Calculated properties

MnNi2Ga3(1 1 0) slab [P4/mmm], t_film = 7.7 Å by DFT-PBEsol => γ_surf 1.5 J/m2
RbKMg2Bi2 [P4mm] by DFT-PBEsol => calculated largest energy gap near the Fermi level 0.404 eV, calculated gap between the highest occupied and lowest unoccupied levels 0.404 eV
SrCaO2 [P4/mmm], (110) surface, 7.4 Å film by DFT-HSE06 => calculated bandgap 3.6 eV
Sc4Si3 [I-43d] by rev-vdW-DF2 => density of states within about 0.4 eV of the Fermi energy 0.524 states/eV per atom
B2 ScAu(1 1 0) slab, t_film = 4.7 Å by DFT-r2SCAN => average nearest-neighbour interatomic distance 2.757 Å, film thickness measured between the outermost atomic centers 2.388 Å, shortest interatomic distance 2.757 Å
Pt5Ag6(0 0 1) slab [C2/m], t_film = 13.3 Å by HSE12 => calculated bandgap 0.0 eV
BaCoRhGe2 [I-4m2] by PET-OMat-S (machine-learned potential) => bulk elastic modulus 61 GPa
double perovskite Ca2FeOsO6(0 1 0) slab, t_film = 8.3 Å by r2SCAN+rVV10 => work function Φ 4.9 eV
HfRh3B [Pm-3m], zirconium-for-hafnium substitution (ZrHf), site fraction 1/7 by DFT-r2SCAN => calculated gap between the highest occupied and lowest unoccupied levels 0.000 eV
CaNiSi2(0 0 1) slab [Cmcm], t_film = 5.8 Å by PBEsol+DMFT => largest screened d-shell local moment in the paramagnetic phase 0.063 μ_B, maximum instantaneous local moment of a d shell 0.983 μ_B, quasiparticle mass enhancement 1.075
BaRu2AsP [I4mm], neutral phosphorus self-interstitial (P_i), vs. pure elements, 25 atoms/cell by DFT-r2SCAN => defect formation energy 0.6 eV
CsKSb3 [Fmmm, orthorhombic], Rb substitutional on K, 1/6 substitution by rev-vdW-DF2 (remark: doubtful: it includes the strain energy of another functional's geometry) => substitutional energy 0.0 eV
RuCoNi [I4mm], Zn substituting for Ni, 1 in 9 by PBEsol+DMFT => largest screened d-shell local moment in the paramagnetic phase 0.496 μ_B, maximum instantaneous local moment of a d shell 1.568 μ_B
Y3Pt2AgIn3(10-10) slab [P-62m], t_film = 20.0 Å by DFT-PBEsol => work function Φ 3.5 eV
La3Pt4Ge4 [Immm] by DFT-r2SCAN => density of states within about 0.4 eV of the Fermi energy 0.605 states/eV per atom
HfZr2CoNi2Al3 [Amm2] by HISS => calculated bandgap 0.0 eV